Task: estimate the r2SCAN result for Li3SbS4 in I4/mmm.
Answer: DOS near EF (about ±0.2 eV) 0.471 states/eV per atom